| Crystal | Symmetry | Theory | Result | experimental value |
|---|---|---|---|---|
| La₂Cr₄SiGe₃C₂ | I4mm | GGA-PBEsol | mass density 7.153 g/cm^3; average nearest-neighbor distance 2.279 Å; unit-cell parameter a 5.647 Å; unit-cell edge length c 11.00 Å; mean separation ⟨d⟩ between silicon and its 14 closest neighbors 2.877 Å; mean separation ⟨d⟩ between germanium and its 14 closest neighbors 2.899 Å | - |
| Mg₂Hg₄S₂Te₃Se | P1 | HSE | mass density 6.326 g/cm^3; average nearest-neighbor distance 2.592 Å; unit-cell parameter a 7.596 Å; b lattice parameter 7.597 Å; unit-cell edge length c 7.605 Å; mean separation ⟨d⟩ between tellurium and its 4 closest neighbors 2.806 Å | - |
| Ba₃Sr₃Ir₃AlGa₂ | Cm | GGA-PBEsol | mass density 5.853 g/cm^3; average nearest-neighbor distance 2.862 Å; unit-cell parameter a 7.496 Å; b lattice parameter 12.99 Å; unit-cell edge length c 8.632 Å; lattice angle β of the conventional cell 106.8 deg | - |
| Ba₂CuAgNi₂F₁₂ | C2 | GGA-PBEsol | mass density 4.680 g/cm^3; average nearest-neighbor distance 2.022 Å; unit-cell parameter a 12.00 Å; b lattice parameter 9.392 Å; unit-cell edge length c 5.555 Å; lattice angle β of the conventional cell 116.2 deg | - |
| Bi2Te2Se | Cm | r2SCAN+D3(BJ) | mass density 7.464 g/cm^3; average nearest-neighbor distance 3.010 Å; unit-cell parameter a 21.28 Å; b lattice parameter 4.288 Å; unit-cell edge length c 7.391 Å; lattice angle β of the conventional cell 97.11 deg | Bi2Te2Se (kawazulite, R-3m): density 8.08 g/cm³ (calculated from X-ray cell) |
| Ti₄Co₁₆Cu₃Ni | P4̄3m | GGA-PBEsol | mass density 8.359 g/cm^3; average nearest-neighbor distance 2.421 Å; unit-cell parameter a 6.502 Å; mean separation ⟨d⟩ between copper and its 16 closest neighbors 2.730 Å; mean separation ⟨d⟩ between nickel and its 16 closest neighbors 2.710 Å | - |
| YSc2Hf3CN5 | Cm | r²SCAN | mass density 9.072 g/cm^3; average nearest-neighbor distance 2.248 Å; unit-cell parameter a 5.623 Å; b lattice parameter 9.725 Å; unit-cell edge length c 5.657 Å; lattice angle β of the conventional cell 109.5 deg | - |
| RbPt₂Se₂S | C2/m | HSE | mass density 6.978 g/cm^3; average nearest-neighbor distance 2.581 Å; unit-cell parameter a 12.47 Å; b lattice parameter 7.392 Å; unit-cell edge length c 7.838 Å; lattice angle β of the conventional cell 118.7 deg | - |
| Zr₆AlGaN₂ | Amm2 | r²SCAN | mass density 6.441 g/cm^3; average nearest-neighbor distance 2.389 Å; unit-cell parameter a 8.913 Å; b lattice parameter 3.384 Å; unit-cell edge length c 11.49 Å; mean separation ⟨d⟩ between aluminum and its 8 closest neighbors 2.905 Å | - |
| MgZnHf₂N₄ | C2 | HSE | mass density 7.606 g/cm^3; average nearest-neighbor distance 2.058 Å; mean separation ⟨d⟩ between zinc and its 4 closest neighbors 2.101 Å; mean separation ⟨d⟩ between magnesium and its 4 closest neighbors 2.105 Å | - |
| FeAu₅ | C2/m | r²SCAN | mass density 17.02 g/cm^3; average nearest-neighbor distance 2.785 Å; unit-cell parameter a 12.10 Å; b lattice parameter 2.899 Å; unit-cell edge length c 5.967 Å; lattice angle β of the conventional cell 104.0 deg | - |
| ordered Ti₄Al₁.₅Ga₁.₅ | C2/m | r²SCAN | mass density 5.046 g/cm^3; average nearest-neighbor distance 2.553 Å; unit-cell parameter a 10.21 Å; b lattice parameter 9.811 Å; unit-cell edge length c 5.102 Å; lattice angle β of the conventional cell 120.0 deg | - |
| BeAg2SiTe2Se2 | C2 | HSE | mass density 5.498 g/cm^3; average nearest-neighbor distance 2.423 Å; unit-cell parameter a 8.638 Å; b lattice parameter 10.78 Å; unit-cell edge length c 5.980 Å; lattice angle β of the conventional cell 133.7 deg | - |
| LiMg₃W₂Pd₁₈ | I4mm | r²SCAN | mass density 10.92 g/cm^3; average nearest-neighbor distance 2.719 Å; unit-cell parameter a 5.518 Å; unit-cell edge length c 23.60 Å; mean separation ⟨d⟩ between magnesium and its 12 closest neighbors 2.793 Å; mean separation ⟨d⟩ between lithium and its 12 closest neighbors 2.780 Å | - |
| Co₄P₄Te₃Se | Pc | HSE | mass density 7.023 g/cm^3; average nearest-neighbor distance 2.302 Å; unit-cell parameter a 5.750 Å; b lattice parameter 5.857 Å; unit-cell edge length c 11.53 Å; lattice angle β of the conventional cell 90.20 deg | - |
| Hf₃TiIr₂Al₁₆ | I4mm | r²SCAN | mass density 6.361 g/cm^3; average nearest-neighbor distance 2.679 Å; unit-cell parameter a 5.842 Å; unit-cell edge length c 21.41 Å; mean separation ⟨d⟩ between hafnium and its 12 closest neighbors 2.891 Å; mean separation ⟨d⟩ between titanium and its 12 closest neighbors 2.862 Å | - |